Simulation summary

Compound, Space group, System, Theory, Remark, Result
2H-SnS2, P-3m1, +0.8% biaxial strain in the (0001) plane, PBE+D3, -, energy relative to the unstrained structure 1.224 meV atom⁻¹; half-trace of the in-plane stress tensor (compression negative) 1.017 GPa
Zn2STe, P-4m2, "+3% biaxial strain in the (001) plane, other dimensions held", PBEsol, -, energy relative to the unstrained structure 14.96 meV atom⁻¹; half-trace of the in-plane stress tensor (compression negative) 3.626 GPa
cubic Rb2Se, -, +0.75% biaxial strain in the (001) plane, r2SCAN, -, energy relative to the unstrained structure 0.392 meV atom⁻¹; half-trace of the in-plane stress tensor (compression negative) 0.206 GPa
beta-Sn, I4_1/amd, -0.8% biaxial strain in the (001) plane, PET-OMAD-S (machine-learned potential), -, energy relative to the unstrained structure 1.209 meV atom⁻¹; half-trace of the in-plane stress tensor (compression negative) -0.938 GPa
AlBPSb, P3m1, "+2.4% uniaxial strain along [0001], other dimensions held", MACE-MPA-0 (machine-learned potential), -, energy relative to the unstrained structure 5.755 meV atom⁻¹; axial stress under uniaxial loading (tensile positive) 3.750 GPa
stishovite (SiO2), P4_2/mnm, +1% uniaxial strain along [100], PET-OMAD-S (machine-learned potential), -, energy relative to the unstrained structure 0.772 meV atom⁻¹; axial stress under uniaxial loading (tensile positive) 3.165 GPa
InAl2PAs2, P3m1, -2.25% uniaxial strain along [1-100], PBEsol, -, energy relative to the unstrained structure 3.642 meV atom⁻¹; axial stress under uniaxial loading (tensile positive) -2.148 GPa
AlBN2, R3m, -1.6% biaxial strain in the (0001) plane, optB88-vdW, -, energy relative to the unstrained structure 7.714 meV atom⁻¹; half-trace of the in-plane stress tensor (compression negative) -9.573 GPa
CdCl2-type CdBr2, -, "+4.5% uniaxial strain along [11-20], other dimensions held", LDA, -, energy relative to the unstrained structure 8.181 meV atom⁻¹; axial stress under uniaxial loading (tensile positive) 2.176 GPa
tetragonal PbTiO3, P4mm, "-3% biaxial strain in the (001) plane, other dimensions held", PET-OMat-S (machine-learned potential), doubtful: it relaxed to a cell whose proportions differ from the given one's by over 8%, energy relative to the unstrained structure 22.19 meV atom⁻¹; half-trace of the in-plane stress tensor (compression negative) -9.174 GPa
SnGeSSe, R3m, +3% biaxial strain in the (0001) plane, rSCAN, -, energy relative to the unstrained structure 10.06 meV atom⁻¹; half-trace of the in-plane stress tensor (compression negative) 2.245 GPa
omega-phase Ti, -, +1.5% shear strain between [11-20] and [0001], GFN1-xTB (tight binding), -, energy relative to the unstrained structure 0.273 meV atom⁻¹; shear component of the stress tensor 0.303 GPa